Computed values

Compound & Space group & Functional & Bulk modulus [GPa] \\
\hline
Ag2In2SnSb & R3m & DFT (PBEsol) & 64 \\
Zr₆FeBi₂ & P6̄2m & DFT (PBEsol) & 114 \\